Computed values

With DFT (PBEsol), we obtain for the band of the scissor of SiH2 bonded to two Si (one mode per cell) at the reacting site after the step Si2H6(g) → Si2H5* + H* (at an adatom and the nearest rest atom (bare Si and bare Si)) on clean Si(111)-2×2 with adatoms (slab model with a cell area of 1.5 nm²) (remark: not checked against measurements; the product may have lower forms; rough, from few k-points) a total in-plane IR intensity per cell (both components added) of 7.8 km/mol. With optB88-vdW//rev-vdW-DF2, we obtain for CH2CO(ads) → CH2C(ads) + O(ads) on the Mo(110) surface (remark: not checked against measurements) a reaction energy with each species adsorbed separately of -1.56 eV. With PBEsol on HSE06 geometries, we obtain for a Si dangling bond (backed by two N and one O) (charge 0; spin moment 1 μB; 0.7 Å into the amorphous Si3N4 from the interface; nearest its centre are Si at 0.0 Å, O at 1.6 Å and N at 1.7 Å) in a stack of SiO2 on Si3N4 (remark: atoms' shifts narrowly missed their lab check; one small model of the interface) a defect-induced Si 2p BE shift in the initial-state approximation (one atom, 0.0 Å from the defect center) of 0.22 eV, a defect-induced O 1s BE shift in the initial-state approximation (one atom, 1.6 Å from the defect center) of 0.07 eV, a defect-induced N 1s BE shift in the initial-state approximation (one atom, 1.7 Å from the defect center) of 0.08 eV, a defect-induced N 1s BE shift in the initial-state approximation (one atom, 1.8 Å from the defect center) of 0.09 eV, a defect-induced Si 2p BE shift in the initial-state approximation (one atom, 2.4 Å from the defect center) of 0.01 eV and a defect-induced Si 2p BE shift in the initial-state approximation (one atom, 2.8 Å from the defect center) of -0.02 eV. With r2SCAN-D4//PBE0-D3(BJ), we obtain for the gas-phase reaction InMe2(NHEt) → InHMe2 + HN=CHMe (remark: not checked against measurements) an enthalpy of activation at 298 K (one step) of 110.7 kJ mol⁻¹. With PBEsol (partly with r2SCAN force constants) + T-matrix and Boltzmann transport, we obtain for La on Ga's site in ZnInGaO4 (space group R3m) (ordered model, neutral, 1e20 defects/cm³) (remark: the same calculation in r2SCAN missed its lab check; the real, disordered material conducts heat much less well) a 300 K lattice thermal conductivity k_⊥c of 18.8 W/mK and a c-axis lattice thermal conductivity κ_L at 300 K of 15.0 W/mK. Calculations on the reaction [C4H7O2]* + Ru(EtCp)2 → EtCp* + [C4H7O2]Ru(EtCp)* (Ru(EtCp)2 = bis(ethylcyclopentadienyl)ruthenium) at a full inhibitor layer of butanoic acid (bound by nPrCOOH → C4H7O2* + ½ H2; 6.3 per nm²) on bare Ru(0001) slab (in-plane cell area 1.57 nm², pressure of the gas 10 Pa) with transition-state theory on rev-vdW-DF2//r2SCAN+rVV10 (remark: not checked against measurements; a structure isn't fully relaxed; a surface atom is drawn up, over an unknown barrier; from a constrained structure, not a true saddle; its electronic state is in doubt; the final products' energy is unknown; with estimated vibrations) yield a log10 of the site-normalized net reaction rate in s⁻¹ at 150 °C, with competing channels neglected of -131.1, a log10 of the site-normalized net reaction rate in s⁻¹ at 250 °C, with competing channels neglected of -106.4 and a log10 of the site-normalized net reaction rate in s⁻¹ at 350 °C, with competing channels neglected of -89.5. Calculations on gaseous GeEtCl3 (name: trichloro(ethyl)germane) with binary-encounter-Bethe (BEB) theory on Hartree-Fock orbitals with an ωB97M-V threshold (remark: not checked against measurements) yield an electron-impact ionisation rate coefficient for Maxwellian electrons at kT = 2 eV of 2.1e-16 m³/s, an electron-impact ionisation rate coefficient for Maxwellian electrons at kT = 3 eV of 2.3e-15 m³/s, an electron-impact ionisation rate coefficient for Maxwellian electrons at kT = 5 eV of 1.9e-14 m³/s and an electron-impact ionisation rate coefficient for Maxwellian electrons at kT = 10 eV of 1.1e-13 m³/s. Calculations on the aqueous cleavage of the Si-N bond of Si(NH2)3-NHSiH3 (a cluster model of silicon nitride) by HF2⁻ with NH4⁺ (3 further explicit waters, etchant at 1 mol/L, its parts already together, associative path) with r2SCAN-D4/SMD//B3LYP-D4 (remark: this method missed its lab check; probably overstates the barrier, as another protonated group would leave first; ωB97M-V's Si-N barriers are far below those from measured etch rates) yield a ΔG‡ at 25 °C (maximum rise in G from the reactants or any prior on- or off-path minimum) of 40.9 kJ mol⁻¹ and a base-10 logarithm of the per-bond Eyring rate in s⁻¹ at 25 °C and a pre-associated etchant concentration of 1 mol L⁻¹ of 5.6. Calculations on a recoiling O atom in MgO (space group Fm-3m) (bonded to 6 Mg, 184-atom cell at 0 K, kicked about 3° off [211], 33° from pointing at a bonded neighbour, on a line that passes 1.1 Å from the Mg atom 1.8 Å ahead, one trajectory after a recoil of 74 eV) with r2SCAN molecular dynamics (remark: the pseudopotentials are a few % off in the closest collision) yield an excess potential energy over the defect-free crystal at t = 314.98 fs of 23.48 eV and an excess potential energy over the defect-free crystal at t = 468.73 fs of 17.52 eV. Calculations on the reaction O-H* + MoO2Cl2 → O-MoO2Cl* + HCl at a full inhibitor layer of butanoic acid (bound by nPrCOOH + OH* → C4H7O2* + H2O; 4.5 per nm²) on amorphous Al2O3 with 7.2 OH per nm² (1.11 nm² cell, gas at 10 Pa) with transition-state theory on HSE06-D3(BJ)//r2SCAN+rVV10 (remark: not checked against measurements; from a constrained structure, not a true saddle; one patch of a glass that a learned potential made; the constraint may raise the top; the slab has a lower form; the true top may be higher; with estimated vibrations) yield an Arrhenius activation energy referenced to the adsorbed state at 400 °C of 2.41 eV, a log10 of the forward rate constant from the adsorbed state (s⁻¹) at 400 °C of -5.7 and a log10 of the reactive uptake coefficient at 400 °C of -19.2. With r2SCAN-D4/SMD//B3LYP-D4, we obtain for the aqueous cleavage of the Si-F bond of SiF3-F by HO2⁻ (keeping its O-O bond) (associative pathway, 3 additional explicit waters, etchant concentration 1 mol/L) (remark: this method missed its lab check) a ΔG‡ at 25 °C (maximum rise in G from the reactants or any prior on- or off-path minimum) of 58.2 kJ mol⁻¹ and a base-10 logarithm of the per-bond Eyring rate in s⁻¹ at 25 °C and an etchant concentration of 1 mol L⁻¹ of 2.6. With DD-RSH-CAM, we obtain for B_i in 3C-SiC (remark: a lower state may be missing; this method missed its lab check) a max. stable charge state q of 3 e and a lowest stable charge state of 0.00 e. With r2SCAN meta-GGA, we obtain for Ge dangling bond with two Ge and one O back bonds near the Ge(001)/SiO2 interface (0.6 Å into the Ge from interface 1, total charge +1, reaction: Ge-H + H in a bond of the channel → bare Ge + H2) (remark: one path at one site in one model; an end point may not be fully relaxed; not checked against measurements) an energy barrier from the initial state to the transition state of 0.68 eV. Calculations on aqueous-phase silicon–nitrogen bond hydrolysis assisted by H3PO4 in silicon nitride modeled as the Si(NHSiH3)3-NH2 cluster (associative pathway, 3 additional explicit waters, etchant concentration 1 mol/L) with PBE0-D3(BJ)/SMD//B3LYP-D4 (remark: this method missed its lab check; ωB97M-V's Si-N barriers are far below those from measured etch rates) yield a ΔG‡ at 25 °C (maximum rise in G from the reactants or any prior minimum) of 57.6 kJ mol⁻¹ and a base-10 logarithm of the per-bond Eyring rate in s⁻¹ at 25 °C and an etchant concentration of 1 mol L⁻¹ of 2.7. Calculations on a free-standing HfO2 slab (parent phase: tetragonal P42/nmc, orientation: (112), cation layers: 3) (symmetry-restricted bare slab, Miller indices for a 3.6 × 3.6 × 5.2 Å cell) with LDA on r2SCAN+rVV10 geometries (remark: not checked against measurements) yield an energy of the parent bulk crystal relative to the bulk monoclinic (P21/c) phase of 114.6 meV per cation. With LAK on r2SCAN geometries, we obtain for a Ga atom (bonded to 5 O at 1.87 to 2.11 Å) in amorphous gallium zinc oxide with an atomic Ga:Zn ratio of 5:1 (quenched structure 2, no defects) (remark: such values missed their lab check; a learned potential made the glass) a nuclear quadrupole coupling constant C_Q of ⁷¹Ga of 11.5 MHz. With r2SCAN meta-GGA, we obtain for the Ni-rich (1 1 1) antiphase boundary with displacement vector 1/2[1 -1 1] in CsCl-type NiAl an excess volume per area (against the perfect crystal with as many atoms) of 0.04 Å, a nearest-neighbour Al–Al spacing (minimum) of 2.57 angstrom, a minimum Al–Ni separation of 2.44 angstrom and a nearest-neighbour Ni–Ni spacing (minimum) of 2.52 angstrom. Calculations on the INT2 structure on the aqueous-phase pathway for Si–N scission of Si(NH2)3-NHSi(CH3)3 (a molecular model of SiCN) by the OH⁻ anion (3 further explicit waters, etchant at 1 mol/L, associative path; at this point: adduct) with ωB97M-V/SMD//B3LYP-D4 yield a Wiberg bond index of the Si–N bond to the leaving group of 0.34, a charge of the central Si in Knizia's intrinsic atomic orbital scheme of 1.71 e, a net atomic charge of the leaving N from IAO population analysis of -0.95 e and a Wiberg bond index (WBI) for the new Si-O bond of 0.58. With HSE06 on r2SCAN+rVV10 geometries, we obtain for an unsupported 4-cation-layer (010) slab cleaved from ferroelectric o-ZrO2 (Pca21) (top and bottom surfaces each with 2 adsorbed H2O per 27 Å² cell, polar direction c) (remark: not checked against measurements; it may have no barrier to the lower form; sensitive to the arrangement of H; only metastable) a magnitude of the vacuum-level step across the film of 0.00 eV and an ionization potential change ΔI compared with the bare slab (bulk valence band top to vacuum level, both faces averaged) of -0.39 eV. With scalar-relativistic Hartree-Fock, we obtain for an isolated pair of neutral Mn and Rb atoms (lowest electronic state found, relative to the separate atoms) (remark: not checked against measurements) a potential energy of interaction with the atoms 2 Å apart of 6.202 eV, a potential energy of interaction with the atoms 2.2 Å apart of 4.086 eV, a potential energy of interaction with the atoms 2.4 Å apart of 2.788 eV, a potential energy of interaction with the atoms 2.6 Å apart of 1.943 eV, a potential energy of interaction with the atoms 2.8 Å apart of 1.348 eV and a potential energy of interaction with the atoms 3 Å apart of 0.881 eV. Calculations on gaseous IrBr2 (name: iridium dibromide) with ωB97X-D3(BJ) yield a zero-point energy E_ZP of 0.041 eV. With B2GP-PLYP-D3(BJ)//ωB97X-D3(BJ), we obtain for the reaction NbO2Br(g) + e⁻ → NbO2⁻(g) + Br(g) (remark: not checked against measurements) a thermodynamic threshold energy at 0 K of 2.53 eV. With PBE0-D3(BJ), we obtain for the gas-phase reaction Pt(dmp)2 → Pt(dmp) + dmp (dmp: 3-dimethylaminopropyl) a length of the Pt-C bond to the dissociating ligand before dissociation of 2.019 angstrom, a length of the Pt-N bond to the dissociating ligand before dissociation of 2.232 angstrom, a summed Wiberg-Mayer bond order to the departing ligand of 0.97, a Q_Bader(L), L = leaving ligand, reactant geometry of -0.13 e and an unrelaxed electronic dissociation energy of 480 kJ mol⁻¹. With PBE0-D3(BJ), we obtain for gaseous SiCl3I a central-atom-to-ligand Si-Cl distance of 2.027 angstrom, a central-atom-to-ligand Si-I distance of 2.411 angstrom, an intrinsic atomic orbital partial charge on the central silicon of 0.96 e and a Bader charge of the central Si atom of 2.77 e. Calculations on the reaction O-H* + O-GaEt2* → (O)2GaEt* + C2H6 (later ligand exchange; following O-H* + GaEt3 → O-GaEt2* + C2H6; the grafted Ga is bonded to one O and one OH of the surface) on hydroxylated β-Ga2O3(010) with 5.8 terminal and 5.8 bridging OH/nm² (1.37 nm² simulation cell) with HSE06-D3(BJ)//r2SCAN+rVV10 (remark: not checked against measurements) yield a reaction energy with products at infinite separation of -0.18 eV, an energy of reaction to the separated products, best of the sites examined of -0.33 eV, a reaction energy ΔE before by-product desorption, products adsorbed of -0.57 eV and a desorption energy E_des (gaseous product) of 0.39 eV. With HSE06 ΔSCF on r2SCAN geometries, we obtain for a vacancy of O next to a vacancy of Ti in anatase TiO2 (space group I41/amd) (charge -2, atom: Ti with 5 O at 1.78 to 1.95 Å, 2.2 Å from the defect) (remark: such values missed their lab check, which had only other elements; HSE06 may give another structure) a Ti 2p core-level shift relative to the perfect crystal of -0.61 eV. With binary-encounter-Bethe (BEB) theory on Hartree-Fock orbitals with an ωB97M-V threshold, we obtain for gaseous InF(NH2)2 (name: diamidofluoroindium) (remark: not checked against measurements) a total electron ionization cross section at 70 eV of 9.31 Å², a total electron ionization cross section at 100 eV of 9.53 Å², a total electron ionization cross section at 200 eV of 8.23 Å², a total electron ionization cross section at 500 eV of 5.23 Å² and a total electron ionization cross section at 1000 eV of 3.28 Å². With rev-vdW-DF2, we obtain for the reaction Ta(N(CH3)2)(NH2)* → Ta(N(CH3)2)(NH)* + H* on N-terminated ε-TaN(10-11) (remark: this method missed its lab check) a reaction barrier measured from the adsorbed reactant of 0.84 eV. Calculations on the isolated neutral Cd–Lu diatomic system (lowest state found, referenced to the free atoms) with scalar-relativistic PBE0 (remark: not checked against measurements) yield a potential energy of interaction with the atoms 1.5 Å apart of 31.23 eV, a potential energy of interaction with the atoms 1.6 Å apart of 21.48 eV, a potential energy of interaction with the atoms 1.8 Å apart of 10.50 eV, a potential energy of interaction with the atoms 2 Å apart of 5.295 eV, a potential energy of interaction with the atoms 2.2 Å apart of 2.497 eV and a potential energy of interaction with the atoms 2.4 Å apart of 0.987 eV. Calculations on the gas-phase dissociative ionization e⁻ + BMe(OMe) → B(OMe)⁺ + CH3 + 2 e⁻ with CCSD(T)//ωB97X-D3(BJ) (remark: not checked against measurements) yield a thermodynamic threshold energy at 0 K of 11.32 eV. Calculations on gaseous Zr(NH2)(NMe2) (name: amido(dimethylamido)zirconium) with B2GP-PLYP-D3(BJ)//ωB97X-D3(BJ) (remark: not checked against measurements; a ground state's spin is unsure; not a one-electron transition, so may not be a spectrum's first strong band) yield a vertical ionisation energy (VIE) of 5.83 eV. Calculations on the third intermediate in the aqueous cleavage of the Si-O bond of SiF3-OSi(OH)3 (a cluster model of SiO2) by HO2⁻ (keeping its O-O bond) (3 further explicit waters, etchant at 1 mol/L, associative path; at this point: adduct) with B3LYP-D4/C-PCM yield a Si-O bond distance (bond to the leaving group) of 1.705 angstrom.